Simulation summary

With PBEsol, harmonic, we obtain for LiTlI2 (I4/mcm) (element: Tl) a frequency of the lowest optical phonon at the zone's centre by PBEsol (negative if imaginary) of 24 cm⁻¹, a highest phonon at Γ without the LO shift by PBEsol of 295 cm⁻¹, a lowest phonon among the waves that double the cell (negative if imaginary) by PBEsol of 20 cm⁻¹, a most imaginary phonon (negative, or 0 if there is none) by PBEsol of 0 cm⁻¹, a top of the phonon spectrum by PBEsol of 313 cm⁻¹ and a mean phonon frequency by PBEsol of 102 cm⁻¹.
With PBEsol, harmonic, we obtain for RbInP₂Se₆ (P312, no. 149) (element: Rb) a frequency of the lowest optical phonon at the zone's centre by PBEsol (negative if imaginary) of -17 cm⁻¹, a highest phonon at Γ without the LO shift by PBEsol of 455 cm⁻¹, a lowest phonon among the waves that double the cell (negative if imaginary) by PBEsol of -11 cm⁻¹, a most imaginary phonon (negative, or 0 if there is none) by PBEsol of -17 cm⁻¹ and a top of the phonon spectrum by PBEsol of 455 cm⁻¹.